Computed values

SnS-type SnGeSeTe monolayer in which Ge and Te sit on the upper side and Sn and Se on the lower side, optimized after seeding polar displacements | r2SCAN+rVV10 (remark: not checked against measurements) | metal-ion effective charge averaged over its polar off-centering 5.7 e
an SnS-type monolayer of SnSiTe2 (Si and Te above, Sn and Te below), relaxed from a polar start | r2SCAN+rVV10 (remark: not checked against measurements; another form is lower than the polar one) | metal-ion effective charge averaged over its polar off-centering 5.9 e